We ran r²SCAN on the (110) surface of SrCd2 (space group Imma) (4.3 Å film) and found that its computed electronic band gap is 0.00 eV.

When CsCuSe (space group Cmcm) is calculated with mBEEF, the computed electronic band gap is 2.08 eV.

When V₃C₂ (space group Cmcm) is calculated with HSE, the computed electronic band gap is 0.00 eV.

When MgGa₂SnAs₄ (space group I4̄2m) is calculated with GGA-PBEsol, the computed electronic band gap is 0.30 eV.